Calculations on ordered Mg0.2Zn0.8Se0.6Te0.4 (No. 160) ((0001) plane strained biaxially by +2%, remaining dimensions unchanged) with DFT (PBEsol) (remark: without LO-TO splitting) yield a highest Γ-point phonon frequency of 294 cm⁻¹.
With hybrid DFT (HSE06), we obtain for ZrPdIn2 (No. 123) a computed bandgap energy of 0.00 eV.